Calculated properties

When the reaction O-[C5H13O2Si]* + RuCp2 → O-Ru(C5H5)* + [C5H13O2Si]C5H5 (RuCp2 = bis(cyclopentadienyl)ruthenium) at a full inhibitor layer of trimethoxy(propyl)silane (bound by Si(nPr)(OMe)3 + H* → SiC5H13O2* + CH4O; 2.8 per nm²) on amorphous SiO2 film surface with an areal OH density of 4.1/nm² (10 Pa gas pressure, 1.45 nm² cell) is calculated with transition-state theory on optB88-vdW//r2SCAN+rVV10 (remark: not checked against measurements; from a constrained structure, not a true saddle; one patch of a glass that a learned potential made; the slab has a lower form; with estimated vibrations), the Arrhenius activation energy for reaction from the adsorbed state (250 °C) is 5.16 eV, the log k (base 10, k in s⁻¹) for the surface reaction from the adsorbed state at 250 °C is -38.2 and the log10 of the reaction probability per surface collision at 250 °C is -48.9.

When gaseous BMe3(NMe3)⁺ (doublet, cation of: trimethyl(trimethylamine)boron) is calculated with ωB97X-D3(BJ), the Hirshfeld partial charge on boron is 0.16 e, the min. Hirshfeld charge per Me ligand is -0.01 e, the most positive sum of stockholder (Hirshfeld) atomic charges over one methyl ligand is 0.24 e, the Hirshfeld charge on the trimethylamine ligand is 0.61 e, the Hirshfeld atomic spin population of boron is 0.14 and the lowest Hirshfeld ligand spin population ρs(CH3) is 0.07.

We ran DD-r2SCAN on a pair made of an interstitial H atom and an interstitial H atom (H(i)–H(i)) in hexagonal La2O3 in P-3m1, No. 164 (lowest-energy configuration for each charge state) (remark: not checked against measurements) and found that its lowest eigenvalue of the elastic dipole tensor in charge state +2, with the Fermi level at the VBM (positive for lattice expansion) is 9.4 eV, its elastic dipole P_mid (intermediate eigenvalue, positive for outward expansion of the crystal), charge +2, EF = VBM is 11.5 eV and its elastic dipole tensor, max. principal value (q = +2, EF at VBM, > 0 for expansion) is 16.3 eV.

When polar orthorhombic (Pca21) HfO2 ((101) film at -1% biaxial strain) is calculated with LDA (remark: not checked against measurements), the computed electronic band gap is 4.37 eV.

We ran PW6B95-D3(BJ)//ωB97X-D3(BJ) on the gas-phase addition pathway from MoOCl3 + SiH4 to Mo(SiH3)(OH)Cl3 (remark: not checked against measurements) and found that its activation enthalpy ΔH‡ at 298 K for the doublet pathway from isolated reactants is 142.3 kJ/mol.

When the gas-phase addition MoO2(acac)2 + H2 → MoH(O)(acac)2(OH) (acac: acetylacetonate) is calculated with ωB97M-V//ωB97X-D3(BJ), the Eckart tunneling correction factor for the highest transition state at 100 °C is 14, the Eckart tunneling correction factor for the highest transition state at 200 °C is 3.8, the Eckart tunneling correction factor for the highest transition state at 300 °C is 2.3 and the Eckart tunneling correction factor for the highest transition state at 400 °C is 1.8.

When the ligand-exchange pathway from Ni(CH2CHCH2)2 + BH3 to NiH(CH2CHCH2) + BH2CH2CHCH2 in the gas phase is calculated with collision-limit rate theory on ωB97M-V//ωB97X-D3(BJ) (remark: not checked against measurements; no saddle was found, and the real rate may be far lower), the upper bound on log10(reaction probability per collision) at 100 °C (high-pressure limit) is -13.3, the upper bound on log10(reaction probability per collision) at 200 °C (high-pressure limit) is -10.0, the upper bound on log10(reaction probability per collision) at 300 °C (high-pressure limit) is -7.8 and the upper bound on log10(reaction probability per collision) at 400 °C (high-pressure limit) is -6.3.

When oxygen-deficient antipolar Pbca ZrO2 with cation fractions of 6.25% La and 6.25% Y compensated by vacancies at 3.12% of the oxygen positions (zero stress, one Zr28La2Y2O62 special quasirandom structure (SQS)) is calculated with LDA (remark: not checked against measurements), the computed electronic band gap (counting any defect levels) is 3.78 eV.